## half-Heusler TiCoSb (F-43m)
hybrid DFT (HSE06) results
calculated direct gap E_g^dir: 2.39 eV

## Ti₂CN (#166)
isotropic Eliashberg theory in PBEsol results
superconducting transition temperature from isotropic Eliashberg theory: 1.5 K

## Tm3Fe2Ge3 (Cmcm), gap: HSE06, wavelength: 365, period: 100, width: 30, height: 150
PBEsol, with independent particles results
thin-film refractive index (n) at λ = 365 nm: 2.47
film extinction coefficient at 365 nm: 2.22

## V(PO₄)F (#15)
DFT (r2SCAN) results
remark: the magnetic order is undecided
largest atom-resolved magnetic moment: 0.81 μB
magnetic polarization J: 0.14 T
energy gain of the FM state over the most stable alternative spin configuration: 1 meV per magnetic atom

## chalcopyrite ZnSiAs2 (I-42d)
at 0 K, r²SCAN+rVV10 results
largest linear electro-optic coefficient at constant strain: 2.87 pm/V
clamped n³r along the optimal direction: 103.6 pm/V
max. n³r^S/ε (ε parallel to the field): 8.30 pm/V

## Rb₂AgNbSe₄ (#70)
DD-r²SCANH with spin-orbit coupling results
difference between the lowest direct and fundamental band gaps (E_dir − E_g) in DD-r2SCANH: 0.03 eV

## AuAlS₂ (#166)
hybrid DFT (HSE06) results
atomic volume: 19.4 Å3/atom

## alpha-MnSO₄
r²SCAN+U results
remark: without scattering by spins
lattice thermal conductivity along the a axis at room temperature from the Boltzmann transport equation with r2SCAN+U: 4.98 W/(m K)
lattice contribution to the thermal conductivity along b at room temperature (Peierls–Boltzmann equation, r2SCAN with a Hubbard U correction): 3.13 W/(m K)
lattice thermal conductivity along the c axis at room temperature (BTE, r2SCAN+U): 3.62 W/(m K)
largest eigenvalue of κ_lat (r2SCAN+U, phonon BTE, T = 300 K): 4.98 W/(m K)
r2SCAN+U BTE mean phonon thermal conductivity at room temperature neglecting phonon-isotope scattering: 3.92 W/(m K)